Calculated properties

| Crystal | Symmetry | Case | Theory | Result |
|---|---|---|---|---|
| intermetallic LaNiAl6 | P4/mmm, #123 | - | r²SCAN | V_zz at the La nucleus 7.97 ×10²¹ V/m²; (V_xx − V_yy)/V_zz at the La site 0.00; magnitude of C_Q(La) 39.7 MHz; highest La NQR frequency 8.51 MHz; V_zz at the Ni nucleus 0.25 ×10²¹ V/m²; (V_xx − V_yy)/V_zz at the Ni site 0.00 |
| Zr2TiO6 | P42/mnm | - | r²SCAN | pressure coefficient of the band gap dE_g/dP 18.0 meV/GPa; theoretical band gap volume deformation potential -3.88 eV; theoretical a_V (lowest direct gap) -3.35 eV; B 216 GPa |
| intermetallic Sc4Pd3Cu | P4/mmm, #123 | - | r²SCAN | Im ε_inter at ħω = 0.5 eV 70; Im ε_inter at ħω = 0.75 eV 25; Im ε_inter at ħω = 1 eV 21; Im ε_inter at ħω = 1.25 eV 12; Im ε_inter at ħω = 1.5 eV 6.9; Im ε_inter at ħω = 2 eV 5.0 |
| C13H18N2O3Sn | P-1, #2 | - | r2SCAN+rVV10 | electron effective mass along a direction 3° from [001] 1.4 m_e; effective mass of electrons at an angle of 11° to [1−10] 16 m_e |
| Sr2Au3Sn4Ge (strontium gold tin germanide) | P-4m2, #115 | - | r²SCAN | cell volume per atom 25 Å³ per atom |
| intermetallic MgZn8 | I4/mmm, #139 | - | r²SCAN | ΔE_f 0.0 eV atom⁻¹ |
| UMn2Ge2 (uranium manganese germanide) | I4/mmm, #139 | - | r²SCAN | unscreened plasma energy of the conduction electrons 1.94 eV; position of the lowest plasmon resonance 15.81 eV; α_s (opaque sample) 51 %; VLT (10 nm film) 26 %; ⟨ε_2^inter⟩ (800–2500 nm) 26 |
| Na2PuBr6 | Pnnm | - | r2SCAN+U | hull distance 0.0 meV per atom; calculated density 4.22 g/cm³ |
| intermetallic Ta2Rh2Au | P4/mbm, #127 | - | r²SCAN | (ρλ)_max (worst transport axis) 15.4 ×10⁻¹⁶ Ω m² |
| intermetallic GdAl | Pbcm, #57 | - | r²SCAN | cell volume per atom 24 Å³ per atom |
| intermetallic Ni3Ga2Al2 | R-3m, #166 | - | r²SCAN | optical reflectivity R at 450 nm 40 %; optical reflectivity R at 550 nm 43 %; optical reflectivity R at 633 nm 53 %; optical reflectivity R at 650 nm 57 % |
| CrPt6Al | P4/mmm | - | r²SCAN | fractional change in magnetic moment per fractional change in volume 0.87; B 241 GPa |
| C18H17F3N2 | P-1, #2 | - | r2SCAN+rVV10 | hole eff. mass (7° from a) 9.6 m_e; hole mass along an axis tilted 7° from [1−1−1] 44 m_e; hole mass along an axis tilted 13° from [01−1] 49 m_e |
| ordered Ba0.8Sr0.2O | I4/m, #87 | - | GW (G0W0@r2SCAN) | theoretical band gap 4.0 eV |
| intermetallic LaSnBi3 | Pbcm, #57 | - | r2SCAN+rVV10 | density of states at the Fermi level 0.38 per eV per atom |
| intermetallic MnPd4Au2 | P1, #1 | - | r²SCAN | unsigned on-site spin magnetic moment (Mn, w/ SOC) 4.23 μ_B |
| Ti5NbN6 | C2/m | - | r²SCAN | minimum titanium–nitrogen bond distance d_min 2.08 angstrom; minimum niobium–nitrogen bond distance d_min 2.18 angstrom |
| Sr2In2Bi2P (strontium indium bismuth phosphide) | C2/m, #12 | - | r2SCAN+rVV10 | N(E_F) with SOC 0.26 per eV per atom |
| Mg2Ag7Sn2Sb | Cmmm | - | r²SCAN | real part of the dielectric function at 633 nm -10; imaginary part of the dielectric function at 633 nm 18 |
| C18H22N2O10 | P-1, #2 | - | r2SCAN+rVV10 | CBM effective mass 31.00 m_e |
| Zr5Sb4 (zirconium antimonide) | P63/mcm, #193 | 121Sb Mössbauer spectrum | r²SCAN | mean isomer shift δ with respect to InSb 1.69 mm/s |
| CaPt2Si4 (calcium platinum silicide) | Pnma, #62 | - | r²SCAN | minimum platinum–silicon bond distance d_min 2.44 angstrom; minimum calcium–silicon bond distance d_min 2.90 angstrom |
| CsInHfF6 (cesium indium hafnium fluoride) | P312, #149 | - | r2SCAN with spin–orbit coupling | spin-orbit-induced spin splitting in the valence band 6 meV; spin-splitting energy ΔE (CB) 0.00 meV |
| TlPuS2 (thallium plutonium sulfide) | R-3m, #166 | - | r2SCAN+rVV10 | electron density-of-states effective mass 19 m_e; effective density of states at the conduction band edge at 300 K 2.2e+21 cm^-3; E(next same-spin CB) − E(lowest CB) 0.00 eV; effective mass of holes 0.78 m_e; m_dh* 1.3 m_e; N_V (300 K) 3.7e+19 cm^-3 |